| formula | symmetry | case | method | remark | result |
|---|---|---|---|---|---|
| Rh4NiIn5 | P4/mmm | (110) surface, 8.8 Å film | hybrid DFT (HSE06) | - | near-Fermi-level density of states (DOS, window half-width ≈ 0.2 eV) 0.413 states/eV per atom |
| NbW3Mo2 | Imma | (110) surface, 4.0 Å film | rev-vdW-DF2 | doubtful: it includes the strain energy of another functional's geometry | surface energy per unit area 3.42 J m-2 |
| LaTa2Fe3 | P4/mmm | (101) surface, 11.6 Å film | DFT (r2SCAN) | - | near-Fermi-level density of states (DOS, window half-width ≈ 0.2 eV) 0.872 states/eV per atom |
| WSi | P4/nmm | Ge replacing Si, 1 in every 16 substituted | DFT (r2SCAN) | - | near-Fermi-level density of states (DOS, window half-width ≈ 0.4 eV) 0.263 states/eV per atom |
| Pt₂Ge | I4/mmm | Sb replacing Ge, 1 in every 8 substituted | DFT-LDA | doubtful: it includes the strain energy of another functional's geometry | substitutional energy 0.68 eV |
| PtNi2 | Cmcm | - | DFT (r2SCAN) | - | lattice parameter a 3.614 angstrom; unit-cell edge length b 11.03 angstrom; unit-cell parameter c 3.702 angstrom; ρ_calc 14.07 g/cc; mean nearest-neighbor separation 2.536 angstrom; shortest interatomic distance 2.532 angstrom |
| CrPt₆Sb | P4/mmm | neutral Pt vacancy defect (next to 8 Pt and 4 Sb), supercell of 32 atoms | DFT (r2SCAN) | - | mean radial shift ⟨Δr⟩ of the defect's first neighbours (negative if inward) -0.060 angstrom; maximum host-atom displacement 0.095 angstrom |
| Pb₆Cd₂SeTe₇ | Pm | neutral Pb vacancy defect (site 1 of 6), supercell of 32 atoms | DFT (r2SCAN) | - | mean radial shift ⟨Δr⟩ of the defect's first neighbours (negative if inward) -0.009 angstrom; maximum host-atom displacement 0.222 angstrom |
| ordered Mo₀.₂₅W₀.₇₅ | Fm3̄m | - | EAM (force field) | - | Debye temperature from elastic constants 389.6 K |
| Ba₄Mg₃ | I4/mmm | - | DFT (r2SCAN) | - | near-Fermi-level density of states (DOS, window half-width ≈ 0.2 eV) 0.799 states/eV per atom |
| CoNiCu₆ (112̄0) | R3m | 3.7 Å thick | DFT (r2SCAN) | - | E_vac − E_F 4.36 eV |
| Ba2PbF6 | Immm | (100) surface, 8.6 Å film | N12 | - | computed energy band gap 4.75 eV |